With r2SCAN meta-GGA, we obtain for ScTi3CN3 (Pm-3m) a bulk modulus of 268 GPa.
With r2SCAN meta-GGA, we obtain for TaB3 (#166) a bulk modulus of 258 GPa.
Calculations on YbNiSi (#62) with r2SCAN meta-GGA yield a bulk modulus of 106 GPa.
Calculations on FeRu2Be3 (P63/mmc) with r2SCAN meta-GGA yield a bulk modulus of 205 GPa.